Calculated properties

## tetragonal NaPd4(121) surface in I4/m, #87
r²SCAN results
work function: 3.98 eV

## orthorhombic NbMoN3(102) surface in Cmcm, #63
GGA-PBEsol results
work function: 3.93 eV

## rhombohedral RbHf7Zr2N10(0001) surface in R-3m, #166
r²SCAN results
work function: 2.26 eV

## rhombohedral Lu6Pt7Cu(11-20) surface in R-3, #148
r²SCAN results
work function: 3.76 eV

## trigonal Zr7C4N2S2(0001) surface in P-3m1, #164
r²SCAN results
work function: 6.26 eV

## orthorhombic Zr5Ge3Te(110) surface in Cmcm, #63
r²SCAN results
work function: 4.09 eV

## Ta2CSe2 in P-3m1, (0001) surface
r²SCAN results
work function: 5.05 eV

## TiPd3 in P63/mmc, (0001) surface
r²SCAN results
work function: 4.91 eV

## hcp zirconium(21-30) surface
r²SCAN results
work function: 3.30 eV
measured: Zr (α, P63/mmc): work function = 4.05 eV

## hexagonal Fe6Ge2P(10-10) surface in P-62m, #189
r²SCAN results
work function: 4.59 eV

## hexagonal KWO3(10-10) surface in P63/mmc, #194
r²SCAN results
work function: 2.72 eV

## AgTe in Pmmn, (102) surface
r2SCAN+D4 results
work function: 4.52 eV